Crystal	Symmetry	System	Theory	Remark	Result
rhombohedral ordered MgSe0.5S0.5	R-3m, no. 166	interstitial selenium	DD-RSH-CAM	further charges may be stable	transition level above valence band (0/-2) 3.30 eV; transition level below conduction band (0/-2) 0.11 eV
trigonal Ru2InO6(10-10) surface	P-3m1, no. 164	top layer a half-occupied layer of O, then a half-occupied layer of O, a half-occupied layer of InRu2, a half-occupied layer of O, a half-occupied layer of O and 2 O	DFT-r2SCAN	-	work function 5.78 eV
orthorhombic BiAsS3(001) surface	Pnma, no. 62	top layer S, then Bi	r²SCAN+rVV10	-	tensile surface stress averaged over directions 0.2 N/m
SrHf(BO3)2	R-3	(01-12) surface, ending in O over B, O, O and SrHf	DFT-r2SCAN	-	outer atoms move out from slab middle (O) -1.87 Å